Calculated properties

hexagonal Ga$_{2}$S$_{3}$ [P6$_{1}$, No. 169], As incorporated on the S sublattice by r²SCAN, against HSE06's band edges → donor transition level below the conduction band minimum 1.92 eV, defect acceptor level above the valence band edge 2.08 eV, depth of the defect's deepest level from the nearer band edge 1.01 eV